DFT results

Crystal; Case; Theory; Remark; Result
thermal ALD of RuAl on Al-terminated RuAl(100) from Ru(acac)3, then Al(CH3)3; doses: 10 Pa for 2 s then 100 Pa for 10 s, with 5 s purges, acac: acetylacetonate; a mean-field microkinetic model on rev-vdW-DF2 (worse than guessing on published processes); "this model missed its lab check; the model has no sink for the precursor's carbon, so any that stays limits growth; saturation is unsure, as dense layers rebuild the surface; the cycles deposit an excess of the co-reactant's metal, with solid Al2O3 favoured; the co-reactant alone keeps depositing its own metal"; "net Al growth per cycle at 400 °C 3.6 atoms/nm²; net Ru growth per cycle at 400 °C 0.013 atoms/nm²"
CoAl film grown by thermal ALD from successive CoH(PF₃)₄, Al(CH₃)₂Cl and H₂ exposures, in that order, on Al/Co-terminated CoAl(110); doses: 10 Pa for 2 s then 100 Pa for 10 s then 100 Pa for 10 s, with 5 s purges; a mean-field microkinetic model on optB88-vdW//rev-vdW-DF2 (worse than guessing on published processes); "this model missed its lab check; growth from the precursor alone may be false; no growth of CoAl, with solid C favoured; that may be false, as this functional puts deposition too far uphill"; "net Al growth per cycle at 400 °C 0.0099 atoms/nm²; net Co growth per cycle at 400 °C 0.0092 atoms/nm²"